Q: What does transition-state theory on HSE06-D3(BJ)//r2SCAN+rVV10 give for the reaction [C2H4S2]H* + HfCl4 → [C2H4S2]HfCl3* + HCl at a full inhibitor layer of 1,2-ethanedithiol (bound by ethanedithiol + NH2* → C2H5S2* + NH3; 3.4 per nm²), less one molecule per cell, on amorphous Si3N4 surface with 4.3 NH2 nm⁻² and 4.3 NH nm⁻² (10 Pa gas pressure, 1.16 nm² cell) (remark: not checked against measurements; a lower path may exist; its edge-sharing tetrahedra may be unusually reactive; one patch of a glass that a learned potential made; the reference layer relaxed to a lower form; the slab has a lower form; with estimated vibrations)?
A: The Arrhenius activation energy at 250 °C, relative to the adsorbed state is 1.64 eV, the common logarithm of the forward reaction rate coefficient (per second, from the adsorbed state) at 250 °C is -2.7, the log10 of the rate constant of the reverse reaction in s⁻¹ at 250 °C is 9.4 and the log10 of the reactive sticking probability at 250 °C is -5.9.

Q: What does transition-state theory on HSE06-D3(BJ)//r2SCAN+rVV10 give for the reaction OH* + OctPO3H2 → C8H18O3P* + H2O (OctPO3H2 = octylphosphonic acid) on amorphous SiO2 with 4.1 OH per nm² (2.90 nm² cell, gas at 10 Pa) (remark: r2SCAN+rVV10 missed its lab check on sticking probabilities; one patch of a glass that a learned potential made; the slab has a lower form; with estimated vibrations)?
A: The Arrhenius activation energy at 250 °C, relative to the adsorbed state is 1.06 eV, the common logarithm of the forward reaction rate coefficient (per second, from the adsorbed state) at 250 °C is 1.6, the log10 of the rate constant of the reverse reaction in s⁻¹ at 250 °C is 7.2 and the log10 of the reactive sticking probability at 250 °C is -2.0.

Q: What does transition-state theory on rev-vdW-DF2//r2SCAN+rVV10 give for the reaction Ru(EtCp)2 → C14H17Ru* + H* (by C-H scission; Ru(EtCp)2 = bis(ethylcyclopentadienyl)ruthenium) at a full inhibitor layer of isopropanol (bound by iPrOH → C3H7O* + ½ H2; 3.8 per nm²), less one molecule per cell, on clean (0001) surface of ruthenium (10 Pa gas pressure, 1.57 nm² cell) (remark: not checked against measurements; a lower path may exist; the inhibitors move aside, over an unknown barrier; the top may be a constrained point on the way into the layer; with estimated vibrations)?
A: The Arrhenius activation energy at 250 °C, relative to the adsorbed state is 1.43 eV, the common logarithm of the forward reaction rate coefficient (per second, from the adsorbed state) at 250 °C is -0.7, the log10 of the rate constant of the reverse reaction in s⁻¹ at 250 °C is 7.4 and the log10 of the reactive sticking probability at 250 °C is -12.0.

Q: What does transition-state theory on ωB97M-V//r2SCAN+rVV10 give for the reaction F* + BuSH → SBu* + HF (BuSH = butanethiol) on fluorine-functionalized amorphous HfO2 at a coverage of 6.7 F/nm² (10 Pa gas pressure, 1.19 nm² cell) (remark: r2SCAN+rVV10 missed its lab check on sticking probabilities; includes a rearrangement of the surface; one patch of a glass that a learned potential made; the slab has a lower form)?
A: The Arrhenius activation energy at 250 °C, relative to the adsorbed state is 1.36 eV and the common logarithm of the forward reaction rate coefficient (per second, from the adsorbed state) at 250 °C is -0.4.

Task: estimate the transition-state theory on rev-vdW-DF2//r2SCAN+rVV10 result for the reaction Ru(chd)(CO)3 → Ru(chd)(CO)2* + CO (Ru(chd)(CO)3 = tricarbonyl(1,3-cyclohexadiene)ruthenium) on amorphous Al2O3 with 7.2 OH per nm² (1.11 nm² cell, gas at 10 Pa) (remark: this method missed its lab check on sticking probabilities; one patch of a glass that a learned potential made; other bonds change too; the slab has a lower form).
Answer: Arrhenius activation energy at 250 °C, relative to the adsorbed state 1.47 eV, common logarithm of the forward reaction rate coefficient (per second, from the adsorbed state) at 250 °C -0.8, log10 of the rate constant of the reverse reaction in s⁻¹ at 250 °C 7.6 and log10 of the reactive sticking probability at 250 °C -12.5

Task: estimate the transition-state theory on optB88-vdW//r2SCAN+rVV10 result for the reaction [C2H3O2]* + MoCp2H2 → H* + [C2H3O2]MoH(C5H5)2* (MoCp2H2 = bis(cyclopentadienyl)dihydridomolybdenum) at a full inhibitor layer of acetic acid (bound by AcOH → C2H3O2* + ½ H2; 5.6 per nm²), less one molecule per cell, on bare TiN(100) slab (10 Pa gas pressure, 1.78 nm² cell) (remark: not checked against measurements; from a constrained structure, not a true saddle; the constraint may raise the top; with estimated vibrations).
Answer: Arrhenius activation energy at 250 °C, relative to the adsorbed state 3.45 eV, common logarithm of the forward reaction rate coefficient (per second, from the adsorbed state) at 250 °C -20.9 and log₁₀ of the forward reaction rate per surface site (s⁻¹) at 250 °C, back reaction ignored -22.2

Q: What does transition-state theory on r2SCAN+rVV10 give for the reaction Hf(NEtMe)4 → C12H31HfN4* + H* (by C-H scission; Hf(NEtMe)4 = tetrakis(ethylmethylamido)hafnium) at a full inhibitor layer of pyridine (bound by pyridine → C5H4N* + ½ H2; 4.7 per nm²), less one molecule per cell, on clean (110) surface of tungsten (10 Pa gas pressure, 1.48 nm² cell) (remark: not checked against measurements; the inhibitors move aside, over an unknown barrier; with estimated vibrations)?
A: The Arrhenius activation energy at 250 °C, relative to the adsorbed state is 1.35 eV, the lg(A/s⁻¹) for the forward reaction of the adsorbed reactant, T = 250 °C is 9.4, the common logarithm of the forward reaction rate coefficient (per second, from the adsorbed state) at 250 °C is -3.6, the log10 of the rate constant of the reverse reaction in s⁻¹ at 250 °C is 2.1 and the log10 of the reactive sticking probability at 250 °C is -14.1.

Task: estimate the transition-state theory on rev-vdW-DF2//r2SCAN+rVV10 result for the reaction Hf(OtBu)4 → Hf(OtBu)3* + OtBu* (Hf(OtBu)4 = tetrakis(tert-butoxo)hafnium) on clean (111) surface of copper (10 Pa gas pressure, 1.48 nm² cell) (remark: this method missed its lab check on sticking probabilities; crowded by its periodic images).
Answer: Arrhenius activation energy at 250 °C, relative to the adsorbed state 0.52 eV, common logarithm of the forward reaction rate coefficient (per second, from the adsorbed state) at 250 °C 8.8, log10 of the rate constant of the reverse reaction in s⁻¹ at 250 °C 2.9 and log₁₀ of the forward reaction rate per surface site (s⁻¹) at 250 °C, back reaction ignored -0.9